DFT results

According to scalar-relativistic LDA, the H–Cs pair (neutral atoms, isolated) (lowest electronic state found, relative to the separated-atom limit) (remark: not checked against measurements) has a potential energy of interaction with the atoms 1.2 Å apart of 7.367 eV, a potential energy of interaction with the atoms 1.3 Å apart of 4.730 eV, a potential energy of interaction with the atoms 1.4 Å apart of 2.846 eV, a potential energy of interaction with the atoms 1.5 Å apart of 1.468 eV, a potential energy of interaction with the atoms 1.6 Å apart of 0.445 eV and a potential energy of interaction with the atoms 1.8 Å apart of -0.887 eV.
According to scalar-relativistic Hartree-Fock, the He–Mg pair (neutral atoms, isolated) (lowest electronic state found, relative to the separated-atom limit) (remark: not checked against measurements) has a potential energy of interaction with the atoms 2 Å apart of 0.818 eV, a potential energy of interaction with the atoms 2.2 Å apart of 0.571 eV, a potential energy of interaction with the atoms 2.4 Å apart of 0.392 eV, a potential energy of interaction with the atoms 2.6 Å apart of 0.265 eV, a potential energy of interaction with the atoms 2.8 Å apart of 0.176 eV and a potential energy of interaction with the atoms 3 Å apart of 0.116 eV.
At the scalar-relativistic LDA level, the Ru–Rh pair (neutral atoms, isolated) (lowest electronic state found, relative to the separated-atom limit) (remark: not checked against measurements) shows a potential energy of interaction with the atoms 1.3 Å apart of 35.38 eV, a potential energy of interaction with the atoms 1.4 Å apart of 18.53 eV, a potential energy of interaction with the atoms 1.5 Å apart of 8.471 eV, a potential energy of interaction with the atoms 1.6 Å apart of 2.448 eV, a potential energy of interaction with the atoms 1.8 Å apart of -3.227 eV and a potential energy of interaction with the atoms 2 Å apart of -4.833 eV.
At the scalar-relativistic Hartree-Fock level, the Rb–Cd pair (neutral atoms, isolated) (lowest electronic state found, relative to the separated-atom limit) (remark: not checked against measurements) shows a potential energy of interaction with the atoms 2.2 Å apart of 4.707 eV, a potential energy of interaction with the atoms 2.4 Å apart of 2.990 eV, a potential energy of interaction with the atoms 2.6 Å apart of 1.922 eV, a potential energy of interaction with the atoms 2.8 Å apart of 1.237 eV, a potential energy of interaction with the atoms 3 Å apart of 0.791 eV and a potential energy of interaction with the atoms 3.25 Å apart of 0.449 eV.